Simulation summary

Al2Cu3Co3 (#69)
functional: MACE-MPA-0 (machine-learned potential)
remark: without LO-TO splitting
highest-frequency Γ mode without LO–TO splitting: 318 cm-1

GaCuSi (#129)
functional: PET-MAD-S 1.6 (machine-learned potential)
remark: without LO-TO splitting
highest-frequency Γ mode without LO–TO splitting: 317 cm-1

TaNbRu2 (P4/mmm), -2.4% biaxial strain in the (001) plane
functional: DFT (PBE)
remark: without LO-TO splitting
highest-frequency Γ mode without LO–TO splitting: 196 cm-1

Cd2AsBr (#156)
functional: PBE+D3(BJ)
remark: without LO-TO splitting
highest-frequency Γ mode without LO–TO splitting: 195 cm-1

PdSeS (Pca21), +0.75% biaxial strain in the (001) plane
functional: rVV10
remark: without LO-TO splitting
highest-frequency Γ mode without LO–TO splitting: 344 cm-1

RuMo2N3 (#36)
functional: MACE-MPA-0 (machine-learned potential)
remark: without LO-TO splitting
highest-frequency Γ mode without LO–TO splitting: 546 cm-1

Sn3GeSi2N8 (Pm)
functional: MACE-MPA-0 (machine-learned potential)
remark: without LO-TO splitting
highest-frequency Γ mode without LO–TO splitting: 878 cm-1

AlGaNP (#160)
functional: PET-OMat-S (machine-learned potential)
remark: without LO-TO splitting
highest-frequency Γ mode without LO–TO splitting: 653 cm-1

CsCl-type AgZn
functional: MACE-MPA-0 (machine-learned potential)
remark: without LO-TO splitting
highest-frequency Γ mode without LO–TO splitting: 141 cm-1

delafossite YCuO2 (R-3m), +1% uniaxial strain along [0001], other dimensions held
functional: DFT (PBEsol)
remark: without LO-TO splitting
highest-frequency Γ mode without LO–TO splitting: 659 cm-1

Ru4GeSi3 (#146)
functional: PET-OMat-S (machine-learned potential)
remark: without LO-TO splitting
highest-frequency Γ mode without LO–TO splitting: 421 cm-1

NbTa2HfC4 (#160)
functional: PET-MAD-S 1.6 (machine-learned potential)
remark: without LO-TO splitting
highest-frequency Γ mode without LO–TO splitting: 655 cm-1